According to GGA-PBEsol, orthorhombic intermetallic Co5Ni3Fe2 [Amm2] has a density of states within about 0.2 eV of the Fermi level of 0.968 states/eV per atom, a spin polarisation near the Fermi level of -59.29 % and a largest spin moment on one atom of 2.479 μB.
According to r²SCAN, trigonal In2Al2NAs3 [P3m1] has a density of states within about 0.2 eV of the Fermi level of 0.056 states/eV per atom.
According to r²SCAN, tetragonal zirconium tungsten germanide (ZrWGe) [I4/mmm] has a density of states within about 0.2 eV of the Fermi level of 0.426 states/eV per atom.
According to vdW-DF-C09, monoclinic calcium tantalum oxide (CaTaO2) [C2/m] has a density of states within about 0.2 eV of the Fermi level of 0.256 states/eV per atom and a mean Fermi velocity of 6.542 10⁵ m/s.